Calculations on W on Hf's site in monoclinic HfO2 (P21/c) (net spin 2 μB at charge -2 and 1 μB at charge -3, in a metastable form at charge -3) with HSE06 (remark: one charge is never the lowest (negative U); the same atoms are lower as another defect; one charge would lose its carrier to a band; such energies were too low in their lab check) yield a vertical optical transition energy for electron ionization at q = -3 of 1.05 eV.